Within PET-OMat-S (machine-learned potential), Ce2NOCl (space group No. 156) (P3m1 ordering, 50% unlike pairs) is found to have an atomic volume of 19.8 Å3/atom.

Within HSE06, SnZn2Te4 (space group No. 121) is found to have a theoretical direct gap Eg,dir of 1.404 eV.

Within B3PW91, C10H4Cl2N4S4 (space group No. 14) is found to have a theoretical direct gap Eg,dir of 2.663 eV.

Within r2SCAN+rVV10, Hg2MgS2Se (space group No. 5) is found to have a direction-averaged hole mass mh (harmonic mean) of 0.677 m0.